First-principles data

When a randomly mixed alloy of IrAl0.233Y0.767 (Pm-3m, cubic) is calculated with r²SCAN, the formation energy is -0.78 eV per atom.
When GdInO3 (P63cm) is calculated with r²SCAN, the formation energy is -2.79 eV per atom.
When a randomly mixed alloy of Mo0.889W0.111Se2 (P63/mmc, hexagonal) is calculated with r2SCAN+rVV10, the formation energy is -0.74 eV per atom.
When monoclinic Ni1 O3 Se1 (C2/m, monoclinic) is calculated with r2SCAN+U+rVV10, the formation energy is -0.98 eV per atom. Measurements on Ni1 O3 Se1 (phase not stated) find a formation enthalpy of -135.6 kcal/mol (298 K).